Computed values

Q: What does optB88-vdW//r²SCAN+rVV10 give for the reaction MoO2Cl2 → MoO2Cl2* (in which the surface's O-Si bond parts) at a full inhibitor layer of (dimethylamino)trimethylsilane (bound by SiMe3(NMe2) → SiC3H9* + C2H6N*; 0.7 per nm²) on dehydrated surface of amorphous SiO2 bearing strained, exposed Si centers and 1.4 free OH groups per square nanometer (1.45 nm² periodic slab model) (remark: not checked against measurements; an unconfirmed saddle; one patch of a glass that a learned potential made; the slab has a lower form)?
A: The saddle-point energy relative to the isolated reactants is -0.12 eV and the activation energy from the adsorbed state is 0.89 eV.

Task: estimate the r²SCAN+rVV10 result for the reaction Mo(CO)6 → Mo(CO)5* + CO* at a full inhibitor layer of trimethoxy(propyl)silane (bound by Si(nPr)(OMe)3 → SiC5H13O2* + CH2O* + ½ H2; 2.0 per nm²), less one molecule per cell, on bare W(110) (1.48 nm² cell) (remark: not checked against measurements; from a constrained structure, not a true saddle; the reference layer relaxed to a lower form).
Answer: saddle-point energy relative to the isolated reactants -4.84 eV and ΔETS, inhibited minus uninhibited surface, each at its best site 0.76 eV

Q: What does r²SCAN+rVV10 give for the reaction [C5H7O2]* + TiCl4 → Cl* + [C5H7O2]TiCl3 at a full inhibitor layer of acetylacetone (enol) (bound by Hacac + NH2* → C5H7O2* + NH3; 3.4 per nm²), less one molecule per cell, on non-crystalline Si3N4 with 4.3 surface NH2 and 4.3 surface NH per square nanometer (1.16 nm² periodic slab model) (remark: not checked against measurements; its edge-sharing tetrahedra may be unusually reactive; one patch of a glass that a learned potential made; the slab has a lower form)?
A: The saddle-point energy relative to the isolated reactants is 1.63 eV, the activation energy from the adsorbed state is 2.76 eV, the reaction energy to the adsorbed products, relative to the separated reactants is 0.03 eV and the ΔE_rxn (separated reactants → separated products) is -0.17 eV.

Task: estimate the optB88-vdW//r²SCAN+rVV10 result for the reaction [C6H17N2Si]* + Ru(tmm)(CO)3 → [C6H17N2Si]Ru(tmm)(CO)2* + CO (Ru(tmm)(CO)3 = tricarbonyl(trimethylenemethane)ruthenium) at a full inhibitor layer of bis(dimethylamino)dimethylsilane (bound by SiMe2(NMe2)2 → SiC6H17N2* + ½ H2; 1.9 per nm²) on bare Ru(0001) (1.57 nm² cell) (remark: not checked against measurements; an unconfirmed saddle).
Answer: saddle-point energy relative to the isolated reactants 1.26 eV and activation energy from the adsorbed state 1.89 eV